With GGA-PBEsol, we obtain for scandium yttrium oxide (ScYO₃) [C2/m, no. 12] an average nearest-neighbor distance around Sc (CN = 7) of 2.265 Å.
Calculations on ScGaTa2O8 [Cm] with GGA-PBE yield an average nearest-neighbor distance around Sc (CN = 7) of 2.297 Å and an average nearest-neighbor distance around Ga (CN = 7) of 2.287 Å.